When Mn2CoSi3 [P3, No. 143] is calculated with r2SCAN meta-GGA, the density is 6.16 g/cm³, the energy above competing phases is 27 meV/atom, the cohesive energy is 4.57 eV/atom and the states at Fermi level is 0.27 per eV per atom.

When Zn2InAsN4 [Pmn21, No. 31] is calculated with r2SCAN meta-GGA, the shear modulus is 79 GPa and the Young's modulus is 205 GPa.